crystal, space group, functional, magnetization M [μB per atom]
PdCo4Fe, P6/mmm, LDA, 1.58